DFT results

According to detailed balance with unit sticking on r2SCAN+rVV10//rev-vdW-DF2, Ru(chd)(CO)3 adsorbed on Ru(10-15) (chd: 1,3-cyclohexadiene) (remark: the same calculation in rev-vdW-DF2 missed its lab check on binding energies; some starts fell apart, so it may be short-lived) has a log10 of the desorption rate constant in s⁻¹ at 200 °C of -34.6, a log10 of the desorption rate constant in s⁻¹ at 300 °C of -25.1 and a log10 of the desorption rate constant in s⁻¹ at 400 °C of -18.5.
According to r2SCAN on HSE06 geometries, the zirconium-calcium pair (ZrY–CaY) in cubic Y2O3 (charge +1, spin 1/2, on the Y site with 6 O at a mean 2.28 Å and the Y site with 6 O at a mean 2.28 Å, about C1 symmetry, nucleus: O with 4 Y at 2.25 to 2.34 Å, 2.85 Å from the atom with the most spin) has a ¹⁷O nuclear quadrupole coupling e²Qq/h of 1.10 MHz and an integrated spin magnetization in the atom's Voronoi volume of 0.082 electrons.
According to DFT-PBEsol, B substituting for Si at the coincidence CoSi2–w-AlN interface (Si-terminated CoSi2(111), N-terminated AlN(000-1)) (interfacial solute density of one atom per 1.10 nm², 9:13 surface cells in coincidence at 13.9°, AlN side strained by 0.7% and 0.7%) (remark: the same calculation in r2SCAN missed its lab check; an idealized interface, with no sites tried inside the AlN; the conductor would break within itself first) has a change in Griffith work of interfacial separation per solute atom (Rice-Wang, negative if embrittling), solute on the CoSi2 fracture surface of 0.69 eV.
According to r2SCAN+rVV10//rev-vdW-DF2, the reaction Si2Cl6* → SiCl2SiCl3* + Cl* on Si-terminated C54-TiSi2(111) precovered with 13.2 F per nm² (1.36 nm² cell) (remark: the same calculation in rev-vdW-DF2 missed its lab check on clean surfaces' barriers; the surface itself rearranges; the layer rearranges into a lower form than its reference; the layer has a lower arrangement that the search missed; counts from the reactant's rearranged layer; the top may be too high, as its layer is in a higher form than the reactant's; the search may have missed a lower arrangement of the layer; may include a further rebuilding of the surface; the layer is metastable; the barrier may be too low, as DFT didn't follow the whole path) has a forward barrier E_a,fwd, referenced to the adsorbed reactant of 1.29 eV.
At the DFT-r2SCAN level, Mg on the Cu site at the (112)[1-10] symmetric tilt grain boundary of θ-CuAl2 (1.21 solute atoms/nm²) (remark: may include another fault beside the boundary; a lower structure may exist) shows a minimum Mg-Cu internuclear distance of 2.50 Å, a minimum Mg-Al internuclear distance of 2.63 Å and a normal expansion relative to the clean grain boundary of 0.09 Å.
According to r2SCAN ΔSCF, a Ga atom (with a share of the trapped electrons; neighbours O at 1.89, 2.01 and 2.04 Å; nearest metal Zn at 2.61 Å; 1.65 Å from the defect) at an O vacancy holding one H (charge -1; as H on metal; the missing O was bonded to 1 Ga and 3 Zn; nearest metals Ga at 1.7 Å, Zn at 1.9 Å, Zn at 2.1 Å, Zn at 2.3 Å and Ga at 3.5 Å) in amorphous GaZnO_x (Ga/Zn = 1/2) (remark: not checked against measurements; a learned potential made the glass; metals trap two of the electrons, and in HSE06 such forms are almost never as stable as charge +1; without the cell's charged background, about 0.2 eV higher per unit of positive charge) has an E_B(Ga 2p) − ⟨E_B(Ga 2p, defect-free film)⟩ of -0.44 eV.
According to HSE06-D3(BJ)//r2SCAN+rVV10 with a ωB97M-V cluster correction, the reaction O-H* + ZrCp(NMe2)3 → O-Zr(C5H5)(NMe2)2* + HNMe2 (first ligand exchange) on OH- and H-passivated Si(100)-2×1 with one of each per dimer, lined up on opposite sides of the dimer row (cell area 1.18 nm²) (remark: r2SCAN+rVV10 missed its lab check on barriers; a barrierless path may exist; the saddle may be that of another motion) has an energy barrier, largest rise from a minimum to a saddle point of 0.04 eV, a relative energy of the TS (separated reactants = 0) of -1.02 eV, a ΔE‡_rev, largest minimum-to-saddle increase of 0.91 eV and a largest energy rise from any state to any later state along the reaction coordinate, including product desorption of 0.25 eV.
According to r2SCAN on r2SCAN+rVV10 geometries, an N atom (in C8H25HfN4; bonded to 2 C and Hf; one of 3 alike) of reacted Hf(NMe2)4 (turned into C8H25HfN4 (with H from the slab, on N and O)) on aminated m-HfO2(001) surface with bridging NH2 and bridging OH coverages of 3.8 and 3.8 nm⁻², respectively (areal coverage of 0.95 per square nanometer) (remark: the surface is metastable, as it has a lower form; other products may be lower) has a ground-state partial charge on N from Bader analysis of -1.30 e, a Bader charge on N in the core-hole state, including the charge of the hole of -1.21 e, a ΔN_Bader of the adsorbate (core-hole state minus ground state, overestimates charge transfer) of 0.15 and a range (max − min) of N 1s shifts over like atoms in the initial-state approximation of 0.24 eV.